crystal, symmetry, method, result, experiment
monoclinic HfV2O6, "C2/m, No. 12", r2SCAN+U+rVV10, density 5.26 g/cm3; signed distance to the hull of all other phases (positive above) 85 meV atom⁻¹, -
hexagonal Y3CuSnS7, "P6_3, No. 173", r²SCAN, density 4.36 g/cm3; signed distance to the hull of all other phases (positive above) 17 meV atom⁻¹; atomisation energy per atom 5.00 eV atom⁻¹, "density = 4.468 g/cm³ (hexagonal, X-ray density)"
monoclinic Ca7Mn16BeAs16, "Pm, No. 6", r²SCAN, density 4.67 g/cm3; signed distance to the hull of all other phases (positive above) 21 meV atom⁻¹; atomisation energy per atom 3.73 eV atom⁻¹, -
Sr4CeO6, R-3c, r²SCAN, density 5.27 g/cm3; signed distance to the hull of all other phases (positive above) 119 meV atom⁻¹; atomisation energy per atom 5.65 eV atom⁻¹, -